First-principles data

Calculations on CCH2CH2CCCHCHC adsorbed on the Ru(0001) surface with RPBE//rev-vdW-DF2 (remark: the same calculation in rev-vdW-DF2 missed its lab check) yield a ΔE_form (ref. CH4(g) and H2(g)) of 9.48 eV.
Calculations on CHCHCHCHCHO adsorbed on the Mo(110) surface with rev-vdW-DF2 (remark: this method missed its lab check) yield a formation energy relative to CH4(g), H2O(g) and H2(g) of 2.87 eV.